Substitutional gadolinium on the zirconium site in zircon (ZrSiO$_{4}$) (under the most favourable growth conditions for the dopant, Δμ_Gd = -8.32 eV and Δμ_Zr = -9.29 eV relative to the elemental phases) was studied in r2SCAN with HSE06 band edges (remark: the guest's 4f shell is frozen; not checked against measurements), where its charge-state +1 formation energy (E$_{F}$ at the VB maximum) equals 2.56 eV, its charge-state -1 formation energy (E$_{F}$ at the VB maximum) equals 3.12 eV and its defect formation energy at mid-gap equals -0.10 eV.
Within r2SCAN+rVV10 with HSE06 band edges, substitutional zinc on the antimony site in orthorhombic Sb$_{2}$Se$_{3}$ [Pnma] (Wyckoff position 4c, coordinated by 6 Se at an average distance of 2.95 Å, most favourable growth conditions, Δμ_Zn = -1.65 eV and Δμ_Sb = -0.71 eV relative to the elemental phases) (remark: not checked against measurements) is found to have a charge-state +1 formation energy (E$_{F}$ at the VB maximum) of 0.68 eV, a charge-state -1 formation energy (E$_{F}$ at the VB maximum) of 1.38 eV and a defect formation energy at mid-gap of 0.68 eV.